tetragonal Ru4Ca3SrP4 (I4mm)
functional: DFT-PBEsol
computed electronic band gap: 0.0 eV

monoclinic Ge4Se3S (Pm)
functional: rVV10
ω_max(Γ) of the simulation cell: 269.2 cm^-1
formation energy referenced to the Pnma phases of GeSe and GeS: 4.715 meV per atom

rhombohedral MgSrBr2 (R-3m)
functional: r2SCAN+D3(BJ)
remark: doubtful: it includes the strain energy of another functional's geometry
formation enthalpy: -1.6 eV atom⁻¹

trigonal AlAgNiZr (P-3m1)
functional: DFT-r2SCAN
DOS near E_F (about ±0.2 eV): 0.451 states/eV per atom

monoclinic ZnGaLa (C2/m)
functional: DFT-HSE06
computed electronic band gap: 0.0 eV

orthorhombic tin disulfide (Pnnm)
functional: r2SCAN50
computed min. direct gap: 2.792 eV
lab value: SnS2 (CdI2 type, P-3m1): smallest direct gap 2.88 eV (single crystal, forbidden direct transitions, optical absorption)

tetragonal Ga2CaBa5O2 (I4/mmm)
functional: AM05
volume per atom: 29 Å³/atom

zinc-blende gallium bismuthide (F-43m)
functional: PET-MAD-S 1.6 (machine-learned potential)
volume per atom: 32 Å³/atom

TiW4 (R-3m)
functional: EAM (force field)
c44: 117.4 GPa
ν (Hill average): 0.275
polycrystalline P-wave velocity: 5.050 km s⁻¹
aggregate shear-wave velocity V_S: 2.812 km s⁻¹
elastic-constant Debye temperature T_D: 368.1 K

tetragonal Mo3W2 (I4/mmm)
functional: DFT-HSE06
DOS near E_F (about ±0.2 eV): 0.414 states/eV per atom

monoclinic Zn2Sn2AsBiSb2 (C2)
functional: AM05
remark: doubtful: it includes the strain energy of another functional's geometry
formation enthalpy: 0.0 eV atom⁻¹

tetragonal GaCd2AgTe4 (I-42m)
functional: DFT-HSE06
computed electronic band gap: 1.3 eV

CdI2-type SiS2 (P-3m1), -0.5% uniaxial strain along [11-20]
functional: optB88-vdW
computed electronic band gap: 1.3 eV

monoclinic W2InScN6 (Pm), (100)-plane biaxial strain: -3%, cell clamped out of plane
functional: DFT-PBEsol
remark: without LO-TO splitting
highest phonon wavenumber at q = 0 (without LO–TO splitting): 993 cm^-1

monoclinic Ga6P3Sb2As (Cm)
functional: HSEsol
electron effective mass: 0.22 m_0

cubic AgCs2PBr6 (Fm-3m)
functional: LAK
computed min. direct gap: 1.899 eV